DFT results

| Compound | Case | Method | Remark | Result |
|---|---|---|---|---|
| cubic AlSb | aluminum-site arsenic (As_Al), neutral | r2SCAN + T-matrix and Boltzmann transport | this method missed its lab check | 300 K lattice thermal conductivity at a defect density of 1E17 cm-3 62.5 W/mK; phonon thermal conductivity at 300 K and a defect density of 1 × 10¹⁸ cm⁻³ 60.1 W/mK; 300 K lattice thermal conductivity at a defect density of 1E19 cm-3 46.8 W/mK; phonon thermal conductivity at 300 K and a defect density of 1 × 10²⁰ cm⁻³ 21.2 W/mK; lattice thermal conductivity κ_L (300 K, 1e21 defects/cm³) 6.41 W/mK |
| the gas-phase reaction SnH3(vinyl) → SnH2 + C2H4 | - | transition-state theory on PBE0-D3(BJ) | not checked against measurements | log10 of the HPL rate constant k∞ in s⁻¹ at 200 °C -10.2; log10 of the HPL rate constant k∞ in s⁻¹ at 300 °C -6.1; log10 of the HPL rate constant k∞ in s⁻¹ at 400 °C -3.2 |
| AlH2(dmap) adsorbed on Al/Ni-terminated NiAl(110) | dmap: 1-dimethylamino-2-propoxide | rev-vdW-DF2 | this method missed its lab check | adsorption energy E_ads (negative = bound) -2.17 eV; ΔE_f (vs. Al(s), CH4(g), H2O(g), NH3(g), H2(g)) 1.56 eV |
| substitutional N on the O site in amorphous In-Zn-O (In:Zn = 1:5) | mean over sites | r2SCAN meta-GGA | a learned potential made the glass; not checked against measurements, and a related check on crystals missed | (+/-) CTL above the VBM 0.52 eV |
| Ta substituting for Ti at the (011) twin boundary in C54 TiSi2 | 0.88 solute atoms per nm², with a the shortest axis and c the longest | r2SCAN meta-GGA | not checked against measurements; the solute's site lies off the boundary plane | E_seg (best site, relative to the matching site in bulk TiSi2, negative if bound) 0.07 eV |
| amorphous In-Ga-Zn oxide (In:Ga:Zn = 1:1:2) | H atom (of a hydroxyl; nearest O at 0.981 and 1.94 Å; its O has Zn at 1.95 Å (which has 4 O), Ga at 2.04 Å (5 O), In at 2.62 Å (4 O)) at interstitial H (charge -1; as a hydroxyl; nearest metals Zn at 2.4 Å, Ga at 2.6 Å, Ga at 2.7 Å, Zn at 3.0 Å and Ga at 3.0 Å) | r2SCAN meta-GGA | such values missed their lab check, which had only other elements; a learned potential made the glass; metals trap two of the electrons, and in HSE06 such forms are almost never as stable as charge +1 | quadrupolar coupling C_Q(²H) 0.246 MHz; electric field gradient asymmetry parameter 0.05 |
| 4H-SiC(000-1):H surface | neutral S atom on C's site, 0.98 nm² cell | rev-vdW-DF2//r2SCAN+rVV10 | r2SCAN+rVV10 missed its lab check; includes a rearrangement of the surface | segregation energy from the fifth atomic layer to the third atomic layer (negative if favourable) -0.17 eV |
| amorphous SiO2 with one OH group to six Si (modelled as Si36O75H6) | reaction Si-OH + H2O → Si-OH + H2O of one molecule with one Si-OH bond, at the bond with the lowest transition state found | PBE0-D3(BJ) on r2SCAN+rVV10 geometries | barely checked against measurements; the glass is a bond-switching model; probably about 0.2 eV too low, to judge by coupled cluster on molecules | activation energy E_a from the lowest-energy pre-reaction state at the bond 1.51 eV |
| In-Ga-Zn oxide (amorphous, 1:3:6 metal atomic ratio) | H atom (of a hydroxyl; nearest O at 0.970 and 2.25 Å; its O has Zn at 1.98 Å (which has 4 O), In at 2.13 Å (5 O)) at an O vacancy holding two H (charge +2; as one H on metal and a hydroxyl; the missing O was bonded to 1 Ga and 3 Zn; nearest metals Ga at 1.8 Å, Zn at 2.1 Å, Zn at 2.3 Å, Zn at 2.8 Å and Zn at 3.3 Å) | LAK on r2SCAN geometries | such values missed their lab check, which had only other elements; a learned potential made the glass; the structure isn't a minimum in HSE06 | quadrupolar coupling C_Q(²H) 0.286 MHz; electric field gradient asymmetry parameter 0.09 |
| F-terminated α-quartz SiO2(0001) (9.7 F/nm²) | etch step (*O)SiF3 + HF(g) + HF(g) → *OH + HF(g) + SiF4(g) (HF breaking the last Si-O back bond, with a second HF as the proton's relay; once the site has reacted with 1 HF), 1.44 nm² cell | RPBE//r2SCAN+rVV10 | not checked against measurements | energy of reaction for infinitely separated reactants and products -0.73 eV; ΔE_rxn from isolated reactants to adsorbed products (before desorption) -0.57 eV; total desorption energy of the two gaseous products -0.15 eV |
| TiCl4/wurtzite ZnO(10-10) adsorption system, fluorinated surface with 11.9 fluorine atoms/nm² | coverage 0.75 per nm², intact | RPA@PBEsol//r2SCAN+rVV10 | not checked against measurements; partly dissociated, with a bond stretched by over 18%; the surface is metastable, as it has a lower form; at best metastable, as a reacted form is lower in r2SCAN+rVV10; a bond of the surface opens | adsorption energy (negative if bound) -1.18 eV |
| tetragonal (P42/nmc) HfO2:Sr with Sr at a cation-site fraction of 3.12% and compensating V_O at an O-site fraction of 1.56% | clamped to the polar phase's (001) plane at -2% biaxial strain, in its own lowest orientation, one quasi-random Hf31SrO63 cell | DFT (PBEsol) | not checked against measurements; the tetragonal cell is distorted, and is tetragonal only on average | mean electronic dielectric constant 5.10 |